Compound & Case & Functional & Remark & Zr 3d5/2 binding energy (referenced to the vacuum level of the adsorbate-free surface, calibrated to one measured line) [eV] \\
\hline
bare m-ZrO$_{2}$($\bar{1}$11) surface & Zr atom (in C6H18N3Zr; bonded to 3 N, and to 3 O of the surface) of reacted Zr(NMe2)4 (split into C6H18N3Zr (on O and Zr) and C2H6N (on Zr)), adsorbed at a surface density of 0.75 × 10¹⁴ per cm² & PBEsol ΔSCF on r²SCAN+rVV10 geometries & its lab check passed, but had no case like this; its calibration, in a metal, may not carry over; other products may be lower; less sure for a transition metal in a compound & 185.86 \\